| Crystal | System | Functional | Remark | E_TS − E_IS, with the adsorbed reactant as initial state [eV] |
|---|---|---|---|---|
| reaction Ni(dmap)2* → Ni(CH3N(CH3)CH2C(CH3)O)(dmap)* + H* on Al/Ni-terminated NiAl(110) precovered with 4.9 Al(CH3) per nm² | 1.64 nm² cell, dmap: 1-dimethylamino-2-propoxide | rev-vdW-DF2 | this method missed its lab check on clean surfaces' barriers; the layer rearranges into a higher form than its reference, and a lower one may exist; an adsorbed state may be short-lived; the barrier may be too high, as the path starts above the reactants' lowest state | 1.19 |
| HI(ads) → H(ads) + I(ads) over Rh(111) at 9.9 nm⁻² CO precoverage | 1.01 nm² surface supercell | r2SCAN+rVV10//rev-vdW-DF2 | the same calculation in rev-vdW-DF2 missed its lab check on clean surfaces' barriers; the layer rearranges into a higher form than its reference, and a lower one may exist; the slab's lower magnetic state isn't used | 0.56 |
| reaction Al(CH3CH(CH2)CH3)3* → Al(CH3CH(CH2)CH3)2* + CH3CH(CH2)CH3* on Al-terminated RuAl(100) precovered with 1.2 chd per nm² | 1.61 nm² cell, chd: 1,3-cyclohexadiene | r2SCAN+rVV10//rev-vdW-DF2 | the same calculation in rev-vdW-DF2 missed its lab check on clean surfaces' barriers; the path may rise further; only an estimate, as no saddle converged | 0.12 |
| CH₃O(ads) → CH₃(ads) + O(ads) on the Ir(100) surface | - | rev-vdW-DF2 | this method missed its lab check | 1.67 |